DFT results

VPd7 (I4/mmm); PET-OMAD-S (machine-learned potential); incompressibility 195 GPa
Sc₄NSe₃ (Cmmm, No. 65); PBEsol; incompressibility 105 GPa
RbCdIrBr₅Cl (P1, No. 1); MACE-MPA-0+D3(BJ) (machine-learned potential); incompressibility 14 GPa
TiMoN2 (P-6); PET-OMAD-S (machine-learned potential); incompressibility 280 GPa